Calculated properties

| formula | symmetry | system | theory | remark | result |
|---|---|---|---|---|---|
| GaAl2SrGe | No. 44 | - | PET-MAD-S 1.6 (machine-learned potential) | - | polycrystalline shear modulus in the Voigt-Reuss-Hill approximation 26.81 GPa; Hill-averaged Young's modulus 68.83 GPa; ν_VRH 0.284; polycrystalline P-wave velocity 4.527 km/s; speed of sound (shear waves, polycrystal) 2.487 km/s; θD from elastic constants 295.7 K |
| HfAuAl | P-6m2 | - | rev-vdW-DF2 | - | lowest optical phonon frequency at Γ (imaginary shown as negative) 82.13 1/cm |
| PdCaSi | No. 129 | - | DFT-PBEsol | - | bulk resistivity at room temperature 28.7 μΩ·cm |
| Cd2BeS2Se | No. 44 | - | vdW-DF2 | - | B0 53 GPa |
| ScCsGeBr6 | No. 149 | strained +3% in shear between [11-20] and [0001] | DFT-HSE06 | - | calculated band-gap energy 3.90 eV |
| L1₁-ordered CuPt | - | - | MS1 | - | atomic volume 13.2 Å³ per atom |
| Sn4S6TeSe | No. 6 | - | r²SCAN+rVV10 | doubtful: it includes the strain energy of another functional's geometry | Sn2S3Se–Sn2S3Te mixing energy (Pmn21 endmembers as reference) 2.525 meV atom⁻¹ |
| PtN2O2 | No. 166 | pressure: 1 GPa | DFT (LDA) | - | lowest optical phonon frequency at Γ (imaginary shown as negative) 77.19 1/cm |
| AlGa3AsSb3 | No. 25 | ε_biax = -1.2% in the (100) plane | DFT-PBEsol | without LO-TO splitting | top zone-centre optical mode 336 1/cm |
| RuMn4Ta | No. 216 | ε_biax = +2% in the (111) plane | HISS | - | atomic volume 12.3 Å³ per atom |
| Zn3HgS3Te | No. 160 | - | HISS | - | calculated band-gap energy 0.17 eV |
| Al5Cu | No. 164 | - | PET-OMat-S (machine-learned potential) | - | enthalpy of formation -0.04 eV atom⁻¹ |